Computed values

1. Cd3Hg2ZnS6 (P3m1): DFT (PBEsol) (remark: doubtful: the gap is so narrow that the bands may be inverted) harmonic mean of the directional hole effective masses 0.166 m_0